Calculated properties

| Crystal | Symmetry | System | Functional | Result |
|---|---|---|---|---|
| AgBC4N4 | P-43m | Mo substituting for Ag, 1 in 4 | rev-vdW-DF2 | cell spin magnetic moment 0.999 μ_B; largest local spin magnetic moment μ_spin 0.417 μ_B |
| TiTa4Mo5(110) surface | P4/mmm | d_slab = 9.0 Å | r2SCAN+D3(BJ)-ATM | E_vac − E_F 4.68 eV |